First-principles data

At the DFT (r2SCAN) level, interstitial Mg in alpha-Al2O3 (space group R-3c) (charge +2) shows a Mg-O bond length (6 nearest O atoms) of 1.94 Å, a Mg–O bond-stretching force constant (6 nearest O neighbours) of 6.6 eV/Å², a Mg-Al bond length (2 nearest Al atoms) of 2.27 Å and a Mg–Al bond-stretching force constant (2 nearest Al neighbours) of 10.9 eV/Å².